Computed values

Calculations on LiCr2As3 (P63/mcm) with DFT (PBE) yield a density ρ of 5.57 g/cm3, an energy relative to competing phases of 63 meV/atom, an E_coh of 3.36 eV per atom and a Fermi-level density of states of 0.47 per eV per atom.